Simulation summary

With TASK, we obtain for near-interfacial V_O in an amorphous ZrO2/Al2O3 bilayer, both layers amorphous (at a depth of 3.2 Å in amorphous ZrO2 from interface 1, 3-fold coordinated by Zr) (remark: one site in one model; a metastable level in HSE06; the glass itself may hold the carrier; a lower structure may be missing; the same calculation in HSE06 missed its lab check) a transition level above valence band of amorphous ZrO2 (+2/+1) of 4.09 eV.
With TASK, we obtain for near-interfacial V_O in an amorphous ZrO2/SiO2 bilayer, both layers amorphous (at a depth of 5.7 Å in amorphous ZrO2 from interface 2, 3-fold coordinated by Zr) (remark: one site in one model; the glass itself may hold the carrier; the same calculation in HSE06 missed its lab check) a transition level above valence band of amorphous ZrO2 (0/-1) of 4.18 eV and a transition level above valence band of amorphous ZrO2 (-1/-2) of 4.20 eV.